Calculated properties

Q: What does LC-ωPBE-D3(BJ)/SMD//B3LYP-D4 give for the aqueous cleavage of the Si-H bond of SiH-H on an edge of a ten-atom cage cut from silicon and capped with H, as on a (100) face (a cluster model of silicon) by acid hydrolysis with H3O⁺ (3 further explicit waters, etchant at 1 mol/L, direct path with no adduct) (remark: this method missed its lab check; probably too high, as the hydronium must stay beside the bond)?
A: The Gibbs free energy barrier at 25 °C (largest rise from the reactants or any preceding minimum) is 131.9 kJ mol⁻¹ and the log10 of the reaction rate per bond in 1/s from the Eyring equation at 25 °C with 1 M etchant is -10.3.